When the (001) surface of Sr2Sn in Pnma is calculated with r²SCAN+rVV10, the E_surf is 0.7 J m⁻².
We ran r2SCAN on IrZn₂ in I4/mmm, tetragonal and found that its shear modulus of elasticity is 69 GPa and its elastic modulus (E) is 183 GPa.
We ran r²SCAN+rVV10 on KTcO₃ in Pm3̄m, cubic and found that its bulk modulus B is 206 GPa.
We ran DD-RSH-CAM with spin-orbit coupling on Mg₃HgSe₄ in P4̄3m, cubic and found that its computed bandgap energy is 2.9 eV.
We ran r²SCAN+rVV10 on ThHf₈Se₁₈ in R3̄m, rhombohedral and found that its net magnetization is 0.0 μB per atom.
When SnTa2O6 in P2/c is calculated with r2SCAN, the ρ is 7.27 g cm⁻³, the decomposition energy ΔE_d (compound minus competing phases) is 262 meV per atom and the atomization energy per atom is 6.51 eV atom⁻¹.
When LaBiS₃ in P2₁/c, monoclinic is calculated with r2SCAN, the computed bandgap energy is 2.1 eV.
When Cd2TeS in I-42d is calculated with r2SCAN, the ρ is 5.33 g cm⁻³, the decomposition energy ΔE_d (compound minus competing phases) is 22 meV per atom and the atomization energy per atom is 2.51 eV atom⁻¹.
When LiSm₃SnS₇ in P6₃, hexagonal is calculated with HSE06 (remark: 4f moments left out), the net magnetization is 0.0 μB per atom.
We ran r2SCAN on MgBeS₂ in I4̄2d, tetragonal and found that its computed band gap volume deformation potential is 2.86 eV, its hydrostatic pressure coefficient of E_g is -37.9 meV per GPa and its computed volume deformation potential of the minimum direct band gap is 2.86 eV.
We ran r²SCAN+U on Sr₃AgCu₂O₆ in Cmcm, orthorhombic and found that its shear modulus of elasticity is 42 GPa and its elastic modulus (E) is 111 GPa.
We ran r2SCAN on Sc₃Ti₄N₇ in R3, rhombohedral and found that its computed bandgap energy is 0.0 eV.
We ran r2SCAN on BeGa2O4 in Pnma and found that its mean atomic volume is 9 Å³/atom.
When CaZn₂Al₂Ge₂ in P6̄m2, hexagonal is calculated with r2SCAN, the intraband plasma energy at the r2SCAN level is 2.84 eV, the ρ(300 K) for 8 nm × 8 nm wire from r2SCAN is 46.7 uOhm cm, the Ziman resistivity ρ_e-ph at T = 77 K (r²SCAN) is 3.57 uOhm cm, the Drude mean free time of electrons at 300 K from the r2SCAN functional is 27.7 fs, the r2SCAN relative temperature coefficient of the electron-phonon resistivity, d(ln ρ)/dT, at 300 K is 0.363 % per K and the ratio of the resistivity along the least conductive direction to that along the most conductive is 6.17.
We ran PBE0 on SrBrF₃ in P6̄m2, hexagonal and found that its net magnetization is 0.0 μB per atom.
When the (0001) facet of thallous selenide (Tl₂Se) in R3̄m, rhombohedral is calculated with r²SCAN+rVV10, the VBM depth below vacuum is 3.8 eV.
When Hf2Ni2GaAs in I-42d is calculated with r2SCAN, the formation energy is -0.8 eV atom⁻¹.
When HfSnO₄ in Cmmm, orthorhombic is calculated with a fit to the RPA's screening (on r²SCAN's bands), the inverse range of the dielectric screening is 1.45 Å⁻¹.
We ran r2SCAN on CsCuGeSe₃(0 1 2) surface in Fddd, orthorhombic (remark: perhaps lowered by a distortion) and found that its E_surf is 0.1 J m⁻².
When KU₂S₆ in R32, rhombohedral is calculated with r2SCAN, the mean atomic volume is 29 Å³/atom.
We ran r2SCAN on the (211) surface of SrAcGaTiO6 in P4/nmm and found that its VBM depth below vacuum is 5.7 eV.
When YAsSe in Pnma, orthorhombic is calculated with r2SCAN, the shear modulus of elasticity is 52 GPa and the elastic modulus (E) is 128 GPa.
We ran r²SCAN+rVV10 on Au₂NbIrTe₄ in P2/m, monoclinic (no spin) and found that its ρ is 8.92 g cm⁻³, its atomization energy per atom is 4.02 eV atom⁻¹ and its density of states at the Fermi level is 0.636 per eV per atom.
We ran G0W0 from r²SCAN on Pt2Au4Ge in I4/mmm and found that its G0W0 electron lifetime at 2 eV is 12.7 fs, its G₀W₀ IMFP for 2 eV electrons is 13.8 nm, its G₀W₀ IMFP for 5 eV electrons is 2.7 nm, its G0W0 hole lifetime at 2 eV is 13.7 fs and its hole IMFP at 2 eV (G0W0) is 3.8 nm.
We ran r2SCAN on LaPt₂O₄ in P4₂/mmc, tetragonal and found that its energy width ΔE of the transparent range above the lowest plasmon resonance is 0.64 eV, its spectral bandwidth of optical hyperbolicity is 1.27 eV, its CIELAB chroma C*_ab is 28, its CIELAB lightness is 43, its a* value is 24 and its b* component in CIE L*a*b* color space is -15.
When SrPbDyTaO₆ in P2₁/c, monoclinic is calculated with HSE06 (remark: 4f levels left out), the computed minimum direct band gap is 5.02 eV.
When Ba₂MoO₅ in P2₁2₁2₁, orthorhombic is calculated with r²SCAN, of the electrons alone, at long wavelengths, the birefringence is 0.071 and the optical refractive index is 2.077.
When YHfPd₆(3 3 1) surface in Fm3̄m, cubic is calculated with r2SCAN, the E_surf is 1.9 J m⁻².
We ran r²SCAN+rVV10 on Sc₂Cd₂O(011̄2) surface in P3̄m1, trigonal and found that its vacuum work function is 3.5 eV.
We ran r2SCAN on Sr₂Ir in Fm3̄m, cubic and found that its ρ is 6.51 g cm⁻³, its decomposition energy ΔE_d (compound minus competing phases) is 156 meV per atom, its atomization energy per atom is 3.68 eV atom⁻¹ and its density of states at the Fermi level is 1.02 per eV per atom.
When the (11-1) surface of ScSbO4 in P2/c is calculated with r2SCAN, the VBM depth below vacuum is 7.3 eV.
We ran perturbation theory (r²SCAN) on ScSbTe₃ in R3m, rhombohedral (temperature: 300, bands: hse06, carriers: holes, doping: 19) and found that its electronic relative permittivity ε_el provided to AMSET is 16.6.